1. ScAl7N8 (Cm), Na on Sc's site, an ordered alloy: r²SCAN (remark: this charge state isn't settled) shortest Na–N bond length, q = +4 2.30 Å, Δr(Na) from the lattice site, q = +4 1.30 Å, shortest Na–N bond length, q = -1 2.14 Å, Δr(Na) from the lattice site, q = -1 0.06 Å
2. Ru in place of one Si atom in the top plane of the Si-terminated tetragonal WSi2(112) surface, Ru relaxes off the site: RPBE on rescaled rev-vdW-DF2 geometries (remark: the same calculation in rev-vdW-DF2 missed its lab check on pure metals) reaction energy ΔE for host + Ru(s) → Ru-substituted host + Si(s) 1.08 eV, energy of the impurity at this site relative to the same kind of site 4.4 Å deep (negative means more stable here) -1.21 eV